* bare Pt(111), surface Pt atom (bonded to 9 Pt, and to F of the adsorbate; level with the adsorbate-free surface's top heavy atom) beside the adsorbed product of the step MoF6 → MoF5* + F*, coverage 0.94 per nm²: RPBE ΔSCF on r2SCAN+rVV10 geometries (remark: its lab check passed, but had no case like this; the program warned about the relaxation's electronic state; the product may have lower forms) Pt 4f7/2 binding energy (referenced to the Fermi level, calibrated to one measured line) 71.44 eV, Pt 4f7/2 CLS relative to the substrate component 0.37 eV